First-principles data

| compound | system | method | remark | result |
|---|---|---|---|---|
| rhombohedral AlF3 | carbon-on-aluminum substitution | DD-RSH-CAM | - | distance from the C atom to its nearest neighbour, F (charge +1) 1.27 Å; displacement of the C atom from the lattice site (charge +1) 0.64 Å; distance from the C atom to its nearest neighbour, F (charge 0) 1.30 Å; displacement of the C atom from the lattice site (charge 0) 0.58 Å; distance from the C atom to its nearest neighbour, F (charge -1) 1.40 Å; displacement of the C atom from the lattice site (charge -1) 1.77 Å |
| bare MgO(100) surface | surface Mg atom (bonded to 5 O, and to N of the adsorbate; level with the adsorbate-free surface's top heavy atom) beside reacted trisilylamine (rearranged), coverage 0.71 per nm² | PBEsol ΔSCF on r2SCAN+rVV10 geometries | its lab check passed, but had no case like this; its calibration, in a metal, may not carry over; other products may be lower | core-level Mg 2p3/2 binding energy (from the vacuum level of the adsorbate-free surface, calibrated to one measured line) 53.33 eV |